formula; system; method; remark; result
a-In-Zn-O (cation ratio In:Zn = 1:3); "O atom (bonded to 4 Zn; 3.74 Å from the defect) at interstitial H (charge -1; as a hydroxyl; nearest metals In at 2.4 Å, Zn at 2.5 Å, Zn at 2.6 Å, Zn at 2.8 Å and Zn at 2.9 Å)"; LAK on r2SCAN geometries; "such values missed their lab check; a learned potential made the glass; it may ionize in a larger cell; metals trap two of the electrons, and in HSE06 such forms are almost never as stable as charge +1; includes a lasting rearrangement of the glass"; quadrupole coupling C_Q of ¹⁷O -2.16 MHz
amorphous InGaZnO₄ with a low mass density of 4.75 g cm⁻³; "O atom (bonded to 1 In and 2 Ga; 2.28 Å from the defect) at an O vacancy holding one H (charge +1; as H on metal; the missing O was bonded to 2 In and 1 Ga; nearest metals Ga at 1.8 Å, In at 2.3 Å, In at 2.4 Å, Ga at 3.3 Å and Zn at 3.4 Å)"; HSE06 on r2SCAN geometries; "such values missed their lab check; a learned potential made the glass"; quadrupole coupling C_Q of ¹⁷O 6.72 MHz
amorphous mixed oxide of indium, gallium and zinc in the atomic proportions 1:4:1; "O atom (bonded to 2 Ga and 1 Zn; 2.61 Å from the defect) at an O vacancy (charge 0; the missing O was bonded to 1 In and 2 Ga; nearest metals Ga at 1.3 Å, Ga at 1.7 Å, In at 2.5 Å, Ga at 3.1 Å and Ga at 3.4 Å)"; HSE06 on r2SCAN geometries; "such values missed their lab check; a learned potential made the glass"; quadrupole coupling C_Q of ¹⁷O 6.25 MHz
amorphous mixed oxide of indium, gallium and zinc in the atomic proportions 2:3:1; "O atom (bonded to 2 Ga and 1 Zn; to 1 In, 1 Ga and 1 Zn without the defect; 3.64 Å from the defect) at an O vacancy (charge 0; the missing O was bonded to 1 In and 3 Ga; nearest metals In at 1.8 Å, Ga at 2.0 Å, Ga at 2.3 Å, Ga at 2.3 Å and Zn at 3.5 Å)"; r2SCAN; "such values missed their lab check; a learned potential made the glass"; "quadrupole coupling C_Q of ¹⁷O 5.02 MHz; field-gradient asymmetry η 0.89"
amorphous In-Ga-Zn oxide (In:Ga:Zn = 1:1:2); O atom (bonded to 2 In and 2 Zn at 2.02 to 2.21 Å), defect-free, quenched sample 6; r2SCAN with semicore states; "such values missed their lab check; a learned potential made the glass"; quadrupole coupling C_Q of ¹⁷O -3.48 MHz
amorphous mixed oxide of indium, gallium and zinc in the atomic proportions 3:1:2; "O atom (bonded to 2 In and 1 Zn; to 2 In, 1 Ga and 1 Zn without the defect; 2.02 Å from the defect) at an O vacancy (charge +2; the missing O was bonded to 3 In and 1 Zn; nearest metals Zn at 1.9 Å, In at 2.3 Å, In at 2.4 Å, In at 2.6 Å and In at 3.4 Å)"; r2SCAN; "such values missed their lab check; a learned potential made the glass; includes a lasting rearrangement of the glass; the sign means little, as η is near 1"; "quadrupole coupling C_Q of ¹⁷O -3.82 MHz; field-gradient asymmetry η 0.99"
amorphous mixed oxide of indium, gallium and zinc in the atomic proportions 4:1:1; O atom (bonded to 1 In, 2 Ga and 1 Zn at 1.87 to 2.23 Å), undefected host, quenched structure no. 1; r2SCAN with semicore states; "such values missed their lab check; a learned potential made the glass"; quadrupole coupling C_Q of ¹⁷O 3.26 MHz
amorphous mixed oxide of indium, gallium and zinc in the atomic proportions 3:1:1; O atom (bonded to 2 In and 1 Zn at 1.95 to 2.07 Å), undefected host, quenched structure no. 4; HSE06 on r2SCAN geometries; "such values missed their lab check; a learned potential made the glass"; quadrupole coupling C_Q of ¹⁷O 4.91 MHz
amorphous mixed oxide of indium, gallium and zinc in the atomic proportions 1:2:1; "O atom (bonded to 1 Ga and 2 Zn; to 2 Ga and 1 Zn without the defect; 3.40 Å from the defect) at interstitial H (charge +1; as a hydroxyl; nearest metals Ga at 2.4 Å, Ga at 2.4 Å, Ga at 2.7 Å, Ga at 2.8 Å and Ga at 3.2 Å)"; r2SCAN; "such values missed their lab check; a learned potential made the glass; includes a lasting rearrangement of the glass"; "quadrupole coupling C_Q of ¹⁷O -3.06 MHz; field-gradient asymmetry η 0.69"
amorphous In2O3; O atom (bonded to 4 In at 2.12 to 2.26 Å), defect-free, quenched sample 4; LAK on r2SCAN geometries; "such values missed their lab check; a learned potential made the glass"; quadrupole coupling C_Q of ¹⁷O 1.48 MHz
amorphous mixed oxide of indium, gallium and zinc in the atomic proportions 1:3:2; "O atom (bonded to 1 In, 1 Ga and 1 Zn; 2.19 Å from the defect) at interstitial H (charge +1; as a hydroxyl; nearest metals Ga at 2.3 Å, Zn at 2.7 Å, In at 2.7 Å, Ga at 2.9 Å and In at 2.9 Å)"; LAK on r2SCAN geometries; "such values missed their lab check; a learned potential made the glass"; quadrupole coupling C_Q of ¹⁷O 4.57 MHz
a-In-Ga-O (cation ratio In:Ga = 3:1); "O atom (bonded to 4 In; to 4 In and 1 Ga without the defect; 3.04 Å from the defect) at interstitial H (charge -1; as a hydroxyl; nearest metals Ga at 2.5 Å, Ga at 2.5 Å, In at 2.5 Å, In at 2.6 Å and In at 2.7 Å)"; r2SCAN; "such values missed their lab check; a learned potential made the glass; metals trap two of the electrons, and in HSE06 such forms are almost never as stable as charge +1"; "quadrupole coupling C_Q of ¹⁷O 4.04 MHz; field-gradient asymmetry η 0.24"
amorphous In-Ga-Zn oxide (In:Ga:Zn = 3:2:1); O atom (bonded to 2 Ga and 2 Zn at 1.84 to 2.09 Å), defect-free, quenched sample 1; r2SCAN with semicore states; "such values missed their lab check; a learned potential made the glass"; quadrupole coupling C_Q of ¹⁷O -2.47 MHz
a-In-Zn-O (cation ratio In:Zn = 2:1); O atom (bonded to 4 In at 2.07 to 2.30 Å), undefected host, quenched structure no. 1; HSE06 on r2SCAN geometries; "such values missed their lab check; a learned potential made the glass"; quadrupole coupling C_Q of ¹⁷O -1.72 MHz
amorphous mixed oxide of indium, gallium and zinc in the atomic proportions 5:1:3; "O atom (bonded to 2 In and 1 Ga; 2.92 Å from the defect) at an O vacancy holding two H (charge 0; as two H on metals; the missing O was bonded to 3 In and 1 Zn; nearest metals In at 1.9 Å, In at 2.5 Å, In at 2.5 Å, Zn at 2.6 Å and In at 3.6 Å)"; r2SCAN; "such values missed their lab check; a learned potential made the glass"; "quadrupole coupling C_Q of ¹⁷O 4.69 MHz; field-gradient asymmetry η 0.36"
amorphous mixed oxide of indium, gallium and zinc in the atomic proportions 2:1:1; O atom (bonded to 1 In and 2 Ga at 1.83 to 2.10 Å), undefected host, quenched structure no. 3; r2SCAN; "such values missed their lab check; a learned potential made the glass"; "quadrupole coupling C_Q of ¹⁷O 5.07 MHz; field-gradient asymmetry η 0.51"